Calculated properties

Si$_8$CGe$_7$ (Cm, no. 8)
functional: r2SCAN
cell length a: 12.55 angstrom
cell length b: 7.599 angstrom
c-axis length: 9.083 angstrom

C38-type MnAlGe, Si dopant on a Ge site (SiGe), 1 in 8
functional: PBEsol
cell length a: 3.838 angstrom
c-axis length: 5.815 angstrom
average distance from the dopant site to its 9 nearest neighbors: 2.551 angstrom
ΔV/V (per-atom volumes): -0.745 %

Sb2Se2Te (R3m), I substituting for Se (6-fold site), 1 in 14
functional: r²SCAN+D3(BJ)
cell length a: 4.167 angstrom
c-axis length: 29.46 angstrom
average distance from the dopant site to its 6 nearest neighbors: 3.229 angstrom
ΔV/V (per-atom volumes): 2.301 %

Y$_3$Ru$_2$Ni (P4/mmm, no. 123)
functional: r2SCAN
cell length a: 3.408 angstrom
c-axis length: 10.03 angstrom
ρ$_{calc}$: 7.524 g/cm3
mean distance to the closest neighbouring atom: 2.914 angstrom
separation of the closest pair of atoms: 2.895 angstrom

MgSc$_6$Cu$_5$ (Cmmm, no. 65)
functional: r2SCAN
cell length a: 4.641 angstrom
cell length b: 13.97 angstrom
c-axis length: 6.594 angstrom

Zr$_3$RuRh$_2$ (P$\bar{3}$m1, no. 164), Hf dopant on a Zr site (HfZr) (next to 5 Rh and 3 Ru), 1 in 18
functional: r2SCAN
cell length a: 4.631 angstrom
c-axis length: 5.659 angstrom
average distance from the dopant site to its 8 nearest neighbors: 2.811 angstrom
ΔV/V (per-atom volumes): -0.132 %

In4Al3Sb7 (Cm), Se substituting for Sb (site 7 of 7), 1 in 21
functional: r2SCAN
cell length a: 7.824 angstrom
cell length b: 4.527 angstrom
c-axis length: 25.91 angstrom
average distance from the dopant site to its 4 nearest neighbors: 2.722 angstrom
ΔV/V (per-atom volumes): -0.063 %

Y$_2$C, slab model of the (11$\bar{2}$0) surface, about 7 Å thick
functional: PBEsol
cell length a: 6.167 angstrom
cell length b: 6.420 angstrom
mean distance to the closest neighbouring atom: 2.279 angstrom
distance between the outermost atomic planes: 5.301 angstrom

AcZnPO (P4/nmm, no. 129), Si dopant on a P site (SiP), 1 in 8
functional: r2SCAN
cell length a: 4.111 angstrom
c-axis length: 9.263 angstrom
average distance from the dopant site to its 4 nearest neighbors: 2.501 angstrom
ΔV/V (per-atom volumes): 0.614 %

tetragonal Fe$_2$B, Pb dopant on a Fe site (PbFe), 1 in 16
functional: r2SCAN
cell length a: 5.180 angstrom
c-axis length: 4.317 angstrom
average distance from the dopant site to its 15 nearest neighbors: 2.649 angstrom
ΔV/V (per-atom volumes): 5.548 %

LiNbO3-type ZnTiO$_3$, Pt dopant on a Zn site (PtZn), 1 in 8
functional: HSE06
cell length a: 5.073 angstrom
c-axis length: 13.85 angstrom
average distance from the dopant site to its 6 nearest neighbors: 2.230 angstrom
ΔV/V (per-atom volumes): 1.926 %

SrAuSi (P-3m1), Ca substituting for Sr, 1 in 18
functional: r2SCAN
cell length a: 4.268 angstrom
c-axis length: 9.290 angstrom
average distance from the dopant site to its 12 nearest neighbors: 3.350 angstrom
ΔV/V (per-atom volumes): -0.563 %